HfZrO4 [Pc, no. 7], Ga substituting for Hf neighboring W substituting for Hf, ordered alloy, ground-state structure in each charge state by r2SCAN (remark: the supercell may bias an open shell's anisotropy; not checked against measurements) -> lowest of the three principal elastic dipole components, charge -1, Fermi level pinned to the VBM (positive = lattice dilation) -5.7 eV, intermediate principal double-force moment of the defect (elastic dipole, positive = expansive), charge -1, Fermi level at the top of the valence band -5.1 eV, largest principal value of the elastic dipole tensor in charge state -1 with the Fermi level at the VBM (positive for lattice expansion) -0.6 eV
zircon-type HfSiO4, Zn in an interstitial position, at the global minimum of its migration energy profile by HSE06 (remark: not checked against measurements) -> lowest principal elastic dipole moment at charge 0 (positive sign: defect expands the lattice) 14.7 eV, second-largest principal component of the elastic dipole tensor for charge state 0 (positive if the defect expands the lattice) 18.5 eV, maximum eigenvalue of the elastic dipole tensor P_ij for q = 0 (positive = expansive) 26.0 eV
beta-Ga2O3 [C2/m], Be on Ga's site next to S on O's site, in its lowest form at each charge by DD-r2SCAN (remark: not checked against measurements) -> lowest of the three principal elastic dipole components, charge -1, Fermi level pinned to the VBM (positive = lattice dilation) 0.6 eV, intermediate principal double-force moment of the defect (elastic dipole, positive = expansive), charge -1, Fermi level at the top of the valence band 1.6 eV, largest principal value of the elastic dipole tensor in charge state -1 with the Fermi level at the VBM (positive for lattice expansion) 11.3 eV
4H-SiC, Si monovacancy neighboring F in an interstitial position, lowest formation energy configuration for each q by HSE06 (remark: the spin is unsure; not checked against measurements) -> lowest principal elastic dipole moment at charge 0 (positive sign: defect expands the lattice) 9.5 eV, second-largest principal component of the elastic dipole tensor for charge state 0 (positive if the defect expands the lattice) 9.5 eV, maximum eigenvalue of the elastic dipole tensor P_ij for q = 0 (positive = expansive) 13.4 eV